First-principles data

PBEsol predicts that MnTi2SnO6 in #146 ((0001) biaxial strain, ε = +0.5%) has a net magnetic moment of 0.5 μB/atom.
PBEsol predicts that MnPdTe2 in #164 (uniaxially strained by -0.5% along [0001]) has a net magnetic moment of 0.9 μB/atom.
PW91 gives FeNi3B4 in Cm a net magnetic moment of 0.1 μB/atom.
PBEsol predicts that Sr2CrGeO6 in #225 has a net magnetic moment of 0.2 μB/atom.
PBE gives CdMnTe2 in #8 (uniaxially strained by +1.5% along [100]) a net magnetic moment of 0.0 μB/atom.
LDA gives Fe3TlTe3 in #176 (+2.4% [0001] uniaxial strain, lateral dimensions fixed) a net magnetic moment of 0.9 μB/atom.
HSEsol gives BaSnRu2O6 in #44 a net magnetic moment of 0.4 μB/atom.
Measurements on unstrained SrRuO3 (GdFeO3-type orthorhombic perovskite, Pnma) find a saturation moment per atom of 0.32 μB (approximate). PBEsol gives tetragonal perovskite SRO in #140 ((110) biaxial strain, ε = +1.5%) a net magnetic moment of 0.3 μB/atom.
PBE gives NiAgCu2 in R-3m a net magnetic moment of 0.0 μB/atom.
PBE+U predicts that Eu3Pd20As6 in #225 has a net magnetic moment of 0.7 μB/atom.
WC gives Mn2PtPd5 in #123 a net magnetic moment of 1.1 μB/atom.
LDA gives manganese disulfide in #227 a net magnetic moment of 0.9 μB/atom.
PBE predicts that YFe5 in #191 (-3% biaxial strain in (0001), no Poisson relaxation) has a net magnetic moment of 1.4 μB/atom.
PBE+U gives KZnMnF6 in Imma a net magnetic moment of 0.0 μB/atom.
LDA (VWN) gives RuNbO4 in #65 a net magnetic moment of 0.1 μB/atom.
rSCAN gives CdMnSe2 in #160 (remark: not the ground state) a net magnetic moment of 1.2 μB/atom.
rev-vdW-DF2 gives AlCo in #221 (fixed HfCo cell) a net magnetic moment of 0.1 μB/atom.
rev-vdW-DF2 gives Ti2Mo2CN3 in P3m1 (remark: doubtful) a net magnetic moment of 0.1 μB/atom.
PBE predicts that TiVO4 in #119 (F222 before optimization) has a net magnetic moment of 0.2 μB/atom.
Measurements on BiFeO3 (perovskite) find a saturation moment per atom of 0.01 μB (in a saturating field, 5 K, weak ferromagnetism of canted antiferromagnet, epitaxial film, SQUID magnetometry). LDA+U predicts that bismuth ferrite in #160 has a net magnetic moment of 1.0 μB/atom.
PBEsol gives SmCo2Al3 in P6/mmm (+1.5% biaxial strain in the (0001) plane) a net magnetic moment of 1.0 μB/atom.
PBE predicts that MgHfFe2Pt2 in #44 ((001) biaxial strain, ε = -1%) has a net magnetic moment of 0.8 μB/atom.
PBEsol predicts that vanadium(II) bromide in #164 (fixed VI2 cell) has a net magnetic moment of 1.0 μB/atom.
PBE gives La2Mn3Ir3Ge4 in #10 ((001) biaxial strain, ε = -0.75%) a net magnetic moment of 0.6 μB/atom.